Simulation summary

At the HSE06@PBE level, ZrHfO$_4$ (I4$_1$/a) shows a calculated direct gap E$_g$,dir of 6.327 eV. According to r²SCAN, SnHf$_2$GeO$_8$ (Cmmm) has a calculated direct gap E$_g$,dir of 2.650 eV. At the HSE level, a 2D sheet of ZnCdBr$_4$ (lattice parameters set to CdZnCl$_4$ values) shows a calculated direct gap E$_g$,dir of 4.631 eV. According to PBE+D4, Cd4SiS6 (Cc) (+3% shear strain between [010] and [001]) has a calculated direct gap E$_g$,dir of 1.554 eV. As measured, unstrained Cd4SiS6 (monoclinic, Cc) has a band gap of 2.75 eV. According to PBE0@PBE, Li4AlTaO6 (Amm2) (+3% biaxial strain in the (100) plane) has a calculated direct gap E$_g$,dir of 6.426 eV. According to r²SCAN, HgZnCd$_2$Mg$_2$Te$_6$ (C2) has a calculated direct gap E$_g$,dir of 1.362 eV. At the r2SCAN+rVV10 level, orthorhombic ZnSb (Pbca) (+1% uniaxial strain along [100]) shows a calculated direct gap E$_g$,dir of 0.688 eV. According to r²SCAN, AlGaN$_2$ (P-6m2) has a calculated direct gap E$_g$,dir of 2.419 eV. At the HSE level, SnHfSe$_4$ (P-3m1) shows a calculated direct gap E$_g$,dir of 1.657 eV. According to GGA-PBEsol, pyrochlore Ti$_2$La$_2$O$_7$ has a calculated direct gap E$_g$,dir of 2.867 eV. In the lab, Ti2La2O7 (monoclinic perovskite, P21) shows a band gap of 3.8 eV. At the GW (G0W0@LDA) level, Al$_2$InSb$_3$ (P3m1) shows a calculated direct gap E$_g$,dir of 1.066 eV. According to HSE06@PBE, NaLiBa2As2 (P-62m) (-1.5% biaxial strain in the (10-10) plane) has a calculated direct gap E$_g$,dir of 1.349 eV. At the RPBE level, Al2O3 (R-3) (+4.5% shear strain between [1-100] and [0001]) shows a calculated direct gap E$_g$,dir of 5.498 eV. In the lab, unstrained Al2O3 (α (sapphire), R-3c) shows a band gap of 8.8 eV. According to GW (G0W0@PBE), Ge3SiO8 (P2/m) (+2.4% biaxial strain in the (010) plane) has a calculated direct gap E$_g$,dir of 4.002 eV. According to HSE, SiSn (P6$_3$mc) has a calculated direct gap E$_g$,dir of 0.701 eV. At the GW (G0W0@PBE) level, TiO$_2$ (P4$_2$/nmc) shows a calculated direct gap E$_g$,dir of 3.887 eV. In the lab, TiO2 (anatase, I41/amd) shows a smallest direct gap of 3.5 eV.